DFT results

crystal; space group; system; method; remark; E_vac − E_F [eV]
MgRhCoSi; F-43m; (110) surface, 8.2 Å film; LDA; -; 4.58
chromium diarsenide; No. 12; (110) slab, thickness t = 8.8 Å; LDA; doubtful; 4.88
ScNb2B6; P6/mmm; (10-10) surface, 9.3 Å film; LDA; -; 4.97
Sc5NO5; No. 12; (100) slab, thickness t = 4.7 Å; r²SCAN; -; 2.21
ScHfIr2; P4/mmm; (110) surface, 8.8 Å film; optB88-vdW; -; 4.45
In6Sn; No. 148; (11-20) slab, thickness t = 14.0 Å; MGGAC; -; 4.10
Ta2NbGe2; No. 127; (100) slab, thickness t = 10.2 Å; HSE06; -; 4.47
La4Cu2O; I4/mmm; (100) surface, 9.8 Å film; PBEsol; -; 2.48
BaSr2Ca3; P4/mmm; (110) surface, 6.5 Å film; r2SCAN+SOC; doubtful: the cells may differ in a second way, such as a distortion that only some of them made, so their differences needn't come from the stated change; 2.50
Hf2ZrTiN4; No. 156; (11-20) slab, thickness t = 6.2 Å; SOGGA; -; 3.72
V10Mo; No. 12; (001) slab, thickness t = 5.6 Å; r2SCAN+SOC; -; 3.72
LaNiGe3; No. 107; (100) slab, thickness t = 6.6 Å; PBEsol; -; 3.97
chromium tetraphosphide; -; (001) surface slab, about 11 Å thick, with antimony in place of the outermost phosphorus; r²SCAN; -; 4.53
CoPtNi2; I-4m2; (100) surface, 7.2 Å film; HSE06; doubtful: the run may have ended in a false, metastable or unconverged electronic or spin state; 4.17
Sc2InS; -; (11-20) surface slab, film thickness ~9 Å, plane indexed on the ordered lattice; PBEsol; -; 2.97
Ti3TaRu4; No. 123; (110) slab, thickness t = 10.9 Å; HSE06; -; 4.65
Ta3In; No. 123; (110) slab, thickness t = 7.2 Å; BLYP; -; 4.00
Ti3Mo2; R-3m; (0001) surface, 4.6 Å film; r2SCAN+SOC; -; 3.65
PtAu2; P-3m1; (11-20) surface, 7.1 Å film; vdW-DF2; -; 5.05
selenium; -; (001) surface slab, about 11 Å thick, with tellurium in place of the outermost selenium; LDA; doubtful: the cells may differ in a second way, such as a distortion that only some of them made, so their differences needn't come from the stated change; 5.31
Ti3Te; -; (111) surface slab, film thickness ~7 Å; HSE06; -; 3.76
PdAl; -; (110) surface slab, about 10 Å thick, with gallium in place of the outermost aluminum; HSE06; -; 4.66
Mg4GaSn5; No. 123; (110) slab, thickness t = 9.4 Å; HISS; -; 4.03
Ru3Ir2NiAl2; No. 123; (110) slab, thickness t = 9.6 Å; HSE06; -; 5.05